{"compound": "a-Si–Al–Na–O (27.5 at.% Si, 5.3 at.% Al, 2.9 at.% Na and 64.3 at.% O)", "method": "r2SCAN with HSE06's shift", "remark": "a learned potential made the glass", "calculated Tauc gap [eV]": 7.075, "n(633 nm)": 1.475}
{"compound": "amorphous Hf60Al15Zr13Y12 oxide", "method": "r2SCAN with HSE06's shift", "remark": "a learned potential made the glass", "calculated Tauc gap [eV]": 5.339, "n(633 nm)": 2.056}
{"compound": "a-B–Mg–Ge–O (23.9 at.% B, 9.7 at.% Mg, 6.9 at.% Ge and 59.4 at.% O)", "method": "r2SCAN with HSE06's shift", "remark": "a learned potential made the glass", "calculated Tauc gap [eV]": 5.534, "n(633 nm)": 1.559}
{"compound": "a-GeTeSe (atomic ratio Ge:Te:Se = 16:9:75)", "method": "r2SCAN with HSE06's shift", "remark": "a learned potential made the glass; this method failed a lab check: Tauc gap, between like materials", "calculated Tauc gap [eV]": 1.413}
{"compound": "amorphous Zr92Hf8 oxide", "method": "r2SCAN with HSE06's shift", "remark": "a learned potential made the glass", "calculated Tauc gap [eV]": 5.049, "n(633 nm)": 2.210}
{"compound": "amorphous Si73Ca27 oxynitride with 35% N", "method": "r2SCAN with HSE06's shift", "remark": "a learned potential made the glass", "calculated Tauc gap [eV]": 5.357, "n(633 nm)": 1.742}
{"compound": "amorphous Al39Si35K26 oxide", "method": "r2SCAN with HSE06's shift", "remark": "a learned potential made the glass", "calculated Tauc gap [eV]": 5.886, "n(633 nm)": 1.502}
{"compound": "a-Hf–Si–Zr–O (21.7 at.% Hf, 10 at.% Si, 1.7 at.% Zr and 66.7 at.% O)", "method": "r2SCAN with HSE06's shift", "remark": "a learned potential made the glass", "calculated Tauc gap [eV]": 5.606, "n(633 nm)": 1.928}